DFT results

[GFN1-xTB (tight binding)] ordered Ga0.2Al0.8As [I-4m2, No. 119], -1% uniaxial strain parallel to [110]: atomic volume = 22 A^3/atom
[DFT-PBEsol] ordered Cd0.25Zn0.5Hg0.25Se0.75Te0.25 [Cc, No. 9]: formation energy per atom = -0.4 eV atom⁻¹
[MACE-MPA-0 (machine-learned potential)] rhombohedral BaTiO3: ΔE relative to Amm2 = -0.91 meV/atom
[DFT-r2SCAN] Ge1 S4 Sc5 Se1 [C2/m, No. 12], under biaxial strain of +1.2% in the (010) plane: longest Se–X distance (X = first-shell neighbor) = 2.719 angstrom, lattice strain Δd/d0 of the (010) planes = -0.368 %